Simulation summary

* O vacancy close to the interface between SiO2 and 4H-SiC(1-100), d = 1.2 Å from interface 2 into a-SiO2, local coordination 2 × Si: r²SCAN (remark: one site in one model; one charge is only metastable; the same calculation in HSE06 missed its lab check) transition level above valence band of 4H-SiC (+2/+1) -0.29 eV, transition level above valence band of 4H-SiC (+2/0) -0.26 eV, transition level above valence band of 4H-SiC (+1/0) -0.23 eV